With DFT (r2SCAN), we obtain for Pd4Ag3 (Immm, #71) (remark: +1.08 eV on another face) an E_ads(H) − E_ads(S) (r2SCAN) of 0.65 eV.